First-principles data

MgFe2MnN (P4/mmm, tetragonal) by r2SCAN meta-GGA (remark: doubtful: it relaxed to a cell whose proportions differ from the given one's by over 8%) → elastic constant C13 70.42 GPa, elastic constant C33 274.9 GPa, elastic constant C44 34.40 GPa, maximum local spin moment 3.267 μ_B, orbital magnetic moment μL of the most magnetic species 0.011 μ_B, Poisson's ratio (Hill) 0.323